First-principles data

HSEsol run on La3Al2Sn2 (Immm), (100) surface, 8.8 Å film finished: computed band gap = 0.0 eV
DFT (LDA) run on ordered In0.75Al0.25As0.5Sb0.5 (P3m1) finished: computed band gap = 0.0 eV
DFT-PBEsol run on ordered Zn0.1Cd0.3Hg0.6S0.2Te0.8 (Cm) finished: computed band gap = 0.0 eV
hybrid DFT (HSE06) run on Sr2SbBr, (001) film, about 10 Å thick ({100} on the underlying cubic axes), with P for the outermost Sb finished: computed band gap = 1.7 eV
hybrid DFT (HSE06) run on Sc4Ru3Co(100) surface (I4/mmm), 4.4-Å-thick slab finished: computed band gap = 0.0 eV
DFT-PBEsol run on gadolinium phosphide, (001) slab, about 8 Å thick, with yttrium in place of the outermost gadolinium finished: computed band gap = 0.0 eV
hybrid DFT (HSE06) run on YAuSi (P6_3mc) finished: computed band gap = 0.0 eV
LAK run on LaPt4Pd (P6/mmm) finished: computed band gap = 0.0 eV